Computed values

1. CsNaBe2F6 [#4]: r²SCAN net magnetization 0.0 Bohr magnetons per atom
2. GdRuPb [P-62m]: r²SCAN net magnetization 2.3 Bohr magnetons per atom
3. SrZrTeSe2 [#62]: r2SCAN+D3 net magnetization 0.0 Bohr magnetons per atom
4. MnO [#36]: r2SCAN+U net magnetization 0.0 Bohr magnetons per atom
5. Ta5As4 [#87]: GGA-PBE net magnetization 0.0 Bohr magnetons per atom
6. Tl2MnGeTe4 [#121]: r²SCAN net magnetization 0.0 Bohr magnetons per atom
7. UHf2Mo2 [#166]: GGA-PBE net magnetization 0.0 Bohr magnetons per atom
8. KBaSb2O6 [#225]: r²SCAN net magnetization 0.0 Bohr magnetons per atom
9. TaCo3 [I4/mmm]: r²SCAN net magnetization 0.7 Bohr magnetons per atom
10. LuScPt2In [#127]: r²SCAN net magnetization 0.0 Bohr magnetons per atom
11. Sb2O3 [#150]: r2SCAN+rVV10 net magnetization 0.0 Bohr magnetons per atom
12. AgNdSe2 [#113]: r2SCAN+rVV10 (remark: 4f moments left out) net magnetization 0.0 Bohr magnetons per atom
13. NbCl4 [#12]: r2SCAN+D4 net magnetization 0.0 Bohr magnetons per atom
14. KIrF7 [#146]: r²SCAN net magnetization 0.3 Bohr magnetons per atom
15. La2NCl2F [#72]: r2SCANh net magnetization 0.0 Bohr magnetons per atom
16. Na3Sc3Zr2Se10 [Cm]: r2SCAN+rVV10 net magnetization 0.0 Bohr magnetons per atom